{"compound": "Pd₂Sb(1 1 0) surface", "space_group": "Cmc2₁, No. 36", "method": "DFT (r2SCAN)", "workfunction [eV]": 4.55}
{"compound": "GaLaTe₂(1 0 1) surface", "space_group": "Cmcm, No. 63", "method": "r²SCAN+rVV10", "workfunction [eV]": 3.29}
{"compound": "AgBiPd₃(1 0 0) surface", "space_group": "P2₁/m, No. 11", "method": "r²SCAN+rVV10", "workfunction [eV]": 4.42}
{"compound": "ruthenium dioxide (RuO₂)", "space_group": "I4₁/amd, No. 141", "system": "(1 1 6) face", "method": "DFT (r2SCAN)", "workfunction [eV]": 5.81, "observed": "RuO2 (P42/mnm): work function = 4.95 eV (uniformly oxidised above 600 C)"}
{"compound": "Co₃Nb₂V(101̄2) surface", "space_group": "P6₃/mmc, No. 194", "method": "DFT (r2SCAN)", "workfunction [eV]": 4.07}
{"compound": "Zr2Se3", "space_group": "C2/m", "system": "(010) surface", "method": "r²SCAN+rVV10", "workfunction [eV]": 4.27}
{"compound": "Bi₂SrZn(1 1 4) surface", "space_group": "I4/mmm, No. 139", "method": "r²SCAN+rVV10", "workfunction [eV]": 3.63}
{"compound": "AlY(1 1 0) surface", "space_group": "Pm3̄m, No. 221", "method": "DFT (r2SCAN)", "workfunction [eV]": 3.38}
{"compound": "Ta3Ga2", "space_group": "P4/mbm", "system": "(221) surface", "method": "DFT (r2SCAN)", "workfunction [eV]": 4.53}
{"compound": "Y6RhS5", "space_group": "C2/m", "system": "(131) surface", "method": "DFT (r2SCAN)", "workfunction [eV]": 2.82}
{"compound": "InSbTe₂(101̄4) surface", "space_group": "R3̄m, No. 166", "method": "r²SCAN+rVV10", "workfunction [eV]": 4.05}
{"compound": "Fe₂Zn(112̄0) surface", "space_group": "P3̄m1, No. 164", "method": "DFT (r2SCAN)", "workfunction [eV]": 4.67}
{"compound": "B₂Ir₅Sc₂Ti(3 1 1) surface", "space_group": "P4/mbm, No. 127", "method": "DFT (r2SCAN)", "workfunction [eV]": 4.37}
{"compound": "FeGe₃(1 0 2̄) surface", "space_group": "P1̄, No. 2", "method": "DFT (r2SCAN)", "workfunction [eV]": 4.50}
{"compound": "LiSc4Se5S", "space_group": "C2/m", "system": "(010) surface", "method": "DFT (r2SCAN)", "workfunction [eV]": 3.68}
{"compound": "B₂FeMn₂(2 0 1) surface", "space_group": "P4/mbm, No. 127", "method": "DFT (r2SCAN)", "workfunction [eV]": 4.64}
{"compound": "Ga₂Nb₃(2 0 1) surface", "space_group": "P4/mbm, No. 127", "method": "DFT (r2SCAN)", "workfunction [eV]": 4.47}
{"compound": "SbTe₂(112̄2) surface", "space_group": "P3̄m1, No. 164", "method": "r²SCAN+rVV10", "workfunction [eV]": 4.60}
{"compound": "NaMo6Se8", "space_group": "R-3", "system": "(10-11) surface", "method": "DFT (r2SCAN)", "workfunction [eV]": 4.66}
{"compound": "ordered LiMg₀.₂₅Hg₀.₇₅(1 0 0) surface", "space_group": "Immm, No. 71", "method": "DFT (r2SCAN)", "workfunction [eV]": 3.27}
{"compound": "AgInTi₄(0 1 0) surface", "space_group": "Cmmm, No. 65", "method": "DFT (r2SCAN)", "workfunction [eV]": 4.26}
{"compound": "CSb₃Zr₅(112̄0) surface", "space_group": "P6₃/mcm, No. 193", "method": "DFT (r2SCAN)", "workfunction [eV]": 4.17}
{"compound": "osmium digermanide (OsGe₂)", "space_group": "C2/m, No. 12", "system": "(1 1 1) face", "method": "DFT (r2SCAN)", "workfunction [eV]": 4.84}
{"compound": "C₂ThU(101̄4) surface", "space_group": "R3̄m, No. 166", "method": "DFT (r2SCAN)", "workfunction [eV]": 2.13}